Within r²SCAN+rVV10, substitutional Si on the Bi site (Si_Bi) (site 2 of 3) in nevskite (BiSe) (P-3m1, trigonal) (doped with 16.7% silicon) is found to have a cell length a of 4.064 angstrom, a lattice parameter c of 23.55 angstrom, a mean dopant–neighbour distance over the 6 closest atoms of 2.759 angstrom and a change in average atomic volume of -6.628 %.
orthorhombic SrAg2TeS (Cmcm, orthorhombic) was studied in GGA-PBEsol, where its electron effective mass equals 0.11 mₑ.
tetragonal Ti5Te4(110) surface (I4/m, tetragonal) (t_film = 7.1 Å) was studied in GGA-PBEsol, where its E_surf equals 0.51 J/m2.
Substitutional Mn on the Fe site (Mn_Fe) in tetragonal CrFe2AlC (P4/mmm, tetragonal) (1 in every 12 substituted) was studied in r²SCAN, where its average DOS within approximately ±0.4 eV of the Fermi level equals 0.654 states/eV per atom, its spin polarization P close to the Fermi level equals -33.54 %, its net spin magnetization integrated over the cell equals 36.36 Bohr magnetons and its maximum spin magnetic moment on a single atom equals 2.816 Bohr magnetons.
Within HSE, As substituting for Ge (site 5 of 6) in Ge6C (C2/m) (1 in 24) (remark: doubtful: it includes the strain energy of another functional's geometry) is found to have an energy of substitution of 0.27 eV.
Within EAM (force field), rhombohedral NiCu2Al (R3m, rhombohedral) (remark: doubtful: it relaxed to a cell whose proportions differ from the given one's by over 8%) is found to have a V/N of 12.8 Å^3/atom.
Within GGA-PBEsol, tetragonal ScZrZn2(110) surface (P4/mmm, tetragonal) (t_film = 9.2 Å) is found to have a work function Φ of 3.89 eV.
The (010) surface of Ca6IrAg5 (Cmmm) (7.6 Å film) was studied in GGA-PBEsol (remark: doubtful), where its average DOS within approximately ±0.2 eV of the Fermi level equals 0.547 states/eV per atom.
Within r²SCAN, a neutral O monovacancy (V_O) (site 4 of 4) in orthorhombic WTiIr2O8 (Cmm2, orthorhombic) (supercell size: 24 atoms) is found to have an average displacement of first-nearest-neighbor atoms away from the defect site of -0.105 angstrom and a maximum displacement of a host atom from its unrelaxed position of 0.353 angstrom.
Within DFT-LDA, a two-dimensional (2D) nanosheet of monoclinic ordered WS1.5Te0.5 (P2/m, monoclinic) (2 layers thick) is found to have an electron effective mass of 0.56 mₑ.
tetragonal Mg4CuZn (I422, tetragonal) was studied in GGA-PBEsol, where its V/N equals 18.4 Å^3/atom.
orthorhombic HfV2P(100) surface (Cmcm, orthorhombic) (t_film = 6.7 Å) was studied in GGA-PBEsol, where its E_surf equals 2.88 J/m2.
tetragonal MgAu2Bi(110) surface (P4/mmm, tetragonal) (t_film = 12.1 Å) was studied in HSE, where its calculated E_gap equals 0.00 eV.
Within r²SCAN, the (10-10) surface of MnCuGa (P63/mmc) (10.6 Å film) is found to have a work function Φ of 4.74 eV.
Within HSE, tetragonal Ta3Nb4Mn(110) surface (P4/mmm, tetragonal) (t_film = 6.8 Å) (remark: doubtful: it includes the strain energy of another functional's geometry) is found to have an E_surf of 1.91 J/m2.
Within vdW-DF-cx, substitutional Rb on the Ba site (Rb_Ba) in cubic Ba2LaFeO6 (Fm-3m, cubic) (1 in every 8 substituted) (remark: not the ground state) is found to have a net spin magnetization integrated over the cell of 13 Bohr magnetons and a maximum spin magnetic moment on a single atom of 2.318 Bohr magnetons.